W2RuAg in P4/mmm by PET-MAD-S 1.6 (machine-learned potential) -> volume 15.2 Å3/atom
Ca2Ga4SnGe in Cmmm by r2SCAN meta-GGA -> volume 21.1 Å3/atom
CuNi3Ca2Ge2 in P3m1, #156 by DFT (PBEsol) -> volume 17.3 Å3/atom
GaAuCu2S4 in I-42m, #121 by r2SCAN meta-GGA -> average DOS within approximately ±0.4 eV of the Fermi level 0.569 states/eV per atom
Al2ZnV in I-4m2, #119 by DFT (PBEsol) -> volume 14.1 Å3/atom
Ba2Ca4SeTe5 in C2/m by r2SCAN meta-GGA -> volume 35.2 Å3/atom
In4AgNi in P4/mbm, #127, 2:2 superlattice by r2SCAN meta-GGA -> average DOS within approximately ±0.4 eV of the Fermi level 0.416 states/eV per atom
niobium hemicarbide in P-3m1, #164 by MS-B86bl -> calculated band-gap energy 0.00 eV [measured: NbC0.5 (alloy, orthorhombic): band gap = 0 eV (a metal, no gap)]